dissociative electron ionisation of isolated Fe(CO)3(PH3) (products: Fe(CO)2(PH3), CO⁺, 2 e⁻)
functional: ωB97M-V//ωB97X-D3(BJ)
remark: not checked against measurements; the double hybrid and the other functionals disagree; a ground state's spin is unsure
thermochemical threshold energy at 0 K: 15.62 eV

(Ca, Si)-codoped w-Al0.67Sc0.33N with Ca on 8.33% and Si on 8.33% of cation sites, stress-free, Al24Sc16Si4Ca4N48 SQS supercell, one configuration
functional: DFT (LDA)
static permittivity perpendicular to c (at fixed strain): 10.48
static permittivity along c (at fixed strain): 15.09

reaction MoO2Br2(g) + 3/2 Si2H6(g) → Mo(s) + SiBr2(g) + 2 SiO(g) + 9/2 H2(g)
functional: rev-vdW-DF2
remark: this method missed its lab check, putting depositions too far uphill
electronic reaction energy: 2.86 eV
reaction free energy with each gas at 1 bar (200 °C): -0.34 eV
reaction free energy with each gas at 1 bar (300 °C): -0.95 eV
reaction free energy with each gas at 1 bar (400 °C): -1.56 eV

indium(III) phosphide (InP), F_P center, charge state +2, off-center F, free-carrier scattering neglected
functional: r2SCAN + T-matrix and Boltzmann transport
remark: this method missed its lab check on dopants that give free carriers; the defect's scattering is probably a little low; rough, as a distortion around the defect is nearly unstable
threshold defect concentration (lowering the lattice thermal conductivity at 300 K by 10%): 3.1e+17 cm⁻³
threshold defect concentration (lowering the lattice thermal conductivity at 300 K by 50%): 9.5e+18 cm⁻³

amorphous In-Ga-Zn oxide (In:Ga:Zn = 2:1:3), O atom (bonded to 1 In and 3 Zn at 1.91 to 2.34 Å), defect-free, quenched sample 1
functional: LAK on r2SCAN geometries
remark: such values missed their lab check; a learned potential made the glass
quadrupole coupling C_Q of ¹⁷O: -2.25 MHz

Si(111), with one H on each top Si atom, etch step (*Si)SiBr3 + Br2(g) → *SiBr + SiBr4(g) (Br2 breaking the last Si-Si back bond), 1.15 nm² cell
functional: r2SCAN+rVV10
Si-Br distance at the transition state (a bond that the reaction forms, shorter of two): 2.87 Å
Si-Br distance at the transition state (a bond that the reaction forms, longer of two): 4.60 Å
Br-Br distance at the transition state (a bond that the reaction breaks): 2.47 Å
Si-Si distance at the transition state (a bond that the reaction breaks): 2.81 Å
lower bound on the transition state's imaginary frequency: 64 cm-1

clean (110) surface of tungsten, reaction Mo(MeCp)(CO)2(NO) → O* + C8H7MoNO2* (Mo(MeCp)(CO)2(NO) = dicarbonyl(methylcyclopentadienyl)(nitrosyl)molybdenum) at a full inhibitor layer of acetylacetone (enol) (bound by Hacac → C5H7O2* + ½ H2; 2.7 per nm²), less one molecule per cell,, 1.48 nm² of surface per supercell
functional: rev-vdW-DF2//r2SCAN+rVV10
remark: not checked against measurements; from a constrained structure, not a true saddle
transition-state energy (relative to the separated reactants): -6.02 eV

InGaZnO4 (P2/m), Hf on In's site next to interstitial O, Ga and Zn ordered in rows, charge 0, spin 1/2, on the In site with 6 O at a mean 2.19 Å, about Cs symmetry
functional: PBEsol on HSE06 geometries
remark: this charge is never the stable one
net spin on all the Ga atoms: 0.00 electrons
net spin on all the Hf atoms: -0.01 electrons
net spin on all the In atoms: 0.00 electrons
net spin on all the O atoms: 1.01 electrons
net spin on all the Zn atoms: 0.01 electrons

the reaction 11/3 TiSi2(s) + Ti(CH3)2Cp2(g) → 22/3 SiC(s) + 14/3 TiC(s) + 8 H2(g)
functional: optB88-vdW//rev-vdW-DF2
remark: this method missed its lab check, putting depositions too far uphill
electronic reaction energy: -7.34 eV
reaction free energy with each gas at 1 bar (200 °C): -12.25 eV
reaction free energy with each gas at 1 bar (300 °C): -12.91 eV
reaction free energy with each gas at 1 bar (400 °C): -13.58 eV

Nb (Im-3m), Ir on Nb's site
functional: DFT (r2SCAN)
relaxation volume (216-site supercell): -5.8 Å³
distance from the defect atom to the nearest Nb atom: 2.82 Å
Bader charge of the Ir defect atom: -1.97 e

gaseous In(allyl)Me, name: (allyl)(methyl)indium
functional: CCSD(T)//ωB97X-D3(BJ)
remark: not checked against measurements; a structure keeps a stray imaginary mode
adiabatic electron affinity: 1.65 eV
anion vertical detachment energy: 2.22 eV

non-crystalline Si2N2O, reaction Si-N + HBr → Si-Br + H-N of one molecule with one Si-N bond, at one 1.87 Å bond picked for a low product, with the attacked Si bonded to 1 O and 3 N, and the leaving N to 3 Si at angles of 89° and 153° to the bond, at the transition state
functional: r2SCAN+rVV10
remark: a learned potential made the glass
Bader charge of the attacked Si: 3.02 e
Bader charge of the leaving N: -2.12 e
Bader charge of the molecule's Br: -0.39 e
Bader charge of the transferred H: 0.27 e

gaseous NbO(NH2)⁺, doublet, cation of: amidooxoniobium
functional: ωB97X-D3(BJ)
Hirshfeld charge on the Nb atom: 1.22 e
Hirshfeld charge on the O atom: -0.27 e
Hirshfeld charge on the amido ligand: 0.05 e
Hirshfeld spin population on the Nb atom: 1.00
Hirshfeld spin population on the O atom: -0.01
Hirshfeld spin population on the amido ligand: 0.01

p-OSG (SiCOH) with 2 CH3 per 3 Si (cell composition Si27C18O45H54), one Cl2 molecule
functional: rev-vdW-DF2 on r2SCAN+rVV10 geometries
remark: not checked against measurements; the glass is a bond-switching model; for the intact gas, which may also react with the glass
solution energy at the lowest site (from the free gas, negative if bound, median over 5 cells): -0.45 eV

HfO2 (Pca21), N on O's site next to interstitial H, charge -2, at a 4-fold site of O, C1 symmetry, local vibrational mode: the 3rd highest of 3
functional: RPBE at r2SCAN's lattice
harmonic wavenumber: 1053 cm-1

Si–Si bond breaking by HCl attack on Si(SiH3)2(OH)-SiH3 in water (cluster model for Si), 3 additional explicit water molecules, 1 M preassociated etchant, direct pathway without adduct formation
functional: B3LYP-D4/C-PCM
remark: this method missed its lab check
Gibbs energy rise at 25 °C (between the two points that set ωB97M-V's barrier): 134.1 kJ/mol

monoclinic (P21/c) Hf0.5Zr0.5O2 with Yb on 6.25% of the cation sites and compensating vacancies on 1.56% of the O sites, stress-free, one quasi-random Hf15Zr15Yb2O63 cell
functional: hybrid DFT (HSE06)
mean static permittivity (at fixed strain): 18.0
lowest principal static permittivity (at fixed strain): 15.3
middle principal static permittivity (at fixed strain): 18.6
highest principal static permittivity (at fixed strain): 19.9

electron-impact ion-pair dissociation of gas-phase [CuI]2 into CuI⁺ and CuI⁻
functional: PBE0-D3(BJ)//ωB97X-D3(BJ)
remark: not checked against measurements
thermochemical threshold energy at 0 K: 9.76 eV

amorphous Al2O3 with 7.2 OH per nm², reaction O-H* + MoF6 → O-MoF5* + HF at a full inhibitor layer of ethanol (bound by EtOH + OH* → C2H5O* + H2O; 5.4 per nm²), less one molecule per cell,, 1.11 nm² cell, gas at 10 Pa
functional: transition-state theory on optB88-vdW//r2SCAN+rVV10
remark: not checked against measurements; one patch of a glass that a learned potential made; the slab has a lower form; with estimated vibrations
log10 of the rate constant of the reaction from the adsorbed state in s⁻¹ (400 °C): 2.9

4H-SiC (P63mc), N on C's site next to interstitial N, 4H polytype, charge +1, spin 1/2, on the quasi-cubic site of C, about Cs symmetry, nucleus: C with 4 Si at 1.85 to 1.89 Å, 2.77 Å from the atom with the most spin, mean of 2 alike
functional: DD-PBE0 on HSE06 geometries
isotropic ¹³C hyperfine coupling a: 15.5 MHz
axial ¹³C hyperfine coupling b (A∥ = a + 2b): 2.76 MHz
net spin on the atom (in its Voronoi cell): 0.025 electrons

3-hexyne adsorbed on bare Co(0001), molecular adsorbate, areal density 0.68 nm⁻²
functional: vdW-DF2
remark: the same calculation in r2SCAN+rVV10 missed its lab check
adsorption energy (negative if bound): -1.43 eV

CsCl-type RuSi(110) with one N adatom per surface cell, surface area per cell: 96 Å²
functional: DFT (r2SCAN)
mean Ru-N bond length between added atoms and the substrate: 1.99 Å
mean Si-N bond length between added atoms and the substrate: 1.71 Å

clean (0001) surface of ruthenium, full inhibitor layer of 1-hexyne (bound by BuCCH → C6H9* + ½ H2), surface cell area 1.57 nm², 6.3 molecules nm⁻²
functional: r2SCAN+rVV10
mean length of the C-Ru bonds to the surface: 2.12 Å
mean Bader charge of a molecule's largest adsorbed fragment: -0.64 e
change in the cell's dipole moment from the uninhibited surface (positive if its positive end points outward): 1.56 e Å

(Mg, Ge)-codoped w-AlN with Mg on 16.7% and Ge on 16.7% of cation sites, 0 GPa, Al32Mg8Ge8N48 quasirandom supercell, single configuration, one polar domain
functional: DFT (r2SCAN)
remark: not checked against measurements
piezoelectric constant e33: 1.28 C/m²
piezoelectric constant e31: -0.54 C/m²
piezoelectric constant e15: -0.31 C/m²
piezoelectric constant e31,f of a clamped film: -0.90 C/m²

individual Ca atom on a free-standing 1H-WS2 membrane with a defect cut from its upper face by removing one W and three S atoms bonded to it
functional: r2SCAN+rVV10
remark: this method missed its lab check
binding energy (at its deepest site, against the free atom, positive if bound): 4.22 eV
energy relative to the free atom (at the transition state for passing through): -3.02 eV
energy relative to bulk Ca (at its deepest site): -1.98 eV
energy relative to bulk Ca (at the transition state for passing through): -0.78 eV
energy relative to an adatom on the pristine sheet (at its deepest site): -3.01 eV
energy relative to an adatom on the pristine sheet (at the transition state for passing through): -1.81 eV

HF-induced Ge-H cleavage in GeH(GeH3)2-H (Ge cluster model, aqueous), 1 further explicit water, etchant at 1 mol/L, direct path with no adduct
functional: ωB97M-V/C-PCM//B3LYP-D4
remark: this method missed its lab check; ωB97M-V's barriers for Ge and SiGe are far above those from measured etch rates
Gibbs energy barrier at 25 °C (largest rise from the reactants or any minimum reached first): 177.0 kJ/mol
log10 of the Eyring rate per bond in s⁻¹ (25 °C, 1 mol/L of etchant): -18.2

formation of [PbF3]⁻ from [PbF2(H2O)] and F⁻ in water with release of H2O
functional: ωB97M-V/SMD//B3LYP-D4 with no outer waters
remark: this method missed its lab check; the method's mean absolute error on like measurements is 8.1 log units
log10 of the binding constant at 25 °C: 11.8
standard Gibbs energy of reaction at 25 °C: -67.2 kJ/mol

anatase TiO2 with 1 Zn for Ti and 1 O vacancy in 12 formula units, lowest arrangement found, stress-free, space group Cm, the ideal anatase cell's axes a ≤ b, single domain at 0 K and fixed strain
functional: DFT-PBEsol
remark: the same calculation in r2SCAN+rVV10 missed its lab check
mean static permittivity: 40.7
static permittivity along a: 45.4
static permittivity along b: 50.9
static permittivity along c: 25.7

reaction Co(NH2)2⁺(g) → Co(NH2)⁺(g) + NH2(g)
functional: ωB97M-V//ωB97X-D3(BJ)
remark: not checked against measurements
dissociation energy at 0 K: 2.64 eV

In-Ga-O in the amorphous phase (In:Ga at. ratio 1:5), Ga atom (bonded to 4 O; 3.89 Å from the defect) at an O vacancy holding one H (charge +1; as H on metal; the missing O was bonded to 3 Ga; nearest metals Ga at 2.0 Å, Ga at 2.2 Å, Ga at 2.7 Å, Ga at 3.0 Å and Ga at 3.3 Å)
functional: DFT (r2SCAN)
remark: such values missed their lab check; a learned potential made the glass; includes a lasting rearrangement of the glass
quadrupole coupling C_Q of ⁷¹Ga: 19.0 MHz
field-gradient asymmetry η: 0.86

amorphous 1:3:2 indium-gallium-zinc oxide, O atom (bonded to 3 Ga; 2.75 Å from the defect) at an O vacancy holding two H (charge +2; as one H on metal and a hydroxyl; the missing O was bonded to 2 Ga and 1 Zn; nearest metals Ga at 1.7 Å, Zn at 1.9 Å, Ga at 2.5 Å, Ga at 3.1 Å and In at 3.5 Å)
functional: LAK on r2SCAN geometries
remark: such values missed their lab check; a learned potential made the glass
quadrupole coupling C_Q of ¹⁷O: 5.15 MHz

the reaction TiF4* → TiF3* + F* on Si-terminated C54-TiSi2(111) precovered with 17.6 Ti per nm², 1.36 nm² cell
functional: harmonic transition-state theory on RPBE//rev-vdW-DF2
remark: the program warned about an electronic state; the saddle has no imaginary mode on a rigid slab; may be too fast, as any rise to the separated fragments isn't counted
log10 of the forward rate constant in s⁻¹ (200 °C): 12.8
log10 of the forward rate constant in s⁻¹ (300 °C): 12.8
log10 of the forward rate constant in s⁻¹ (400 °C): 12.8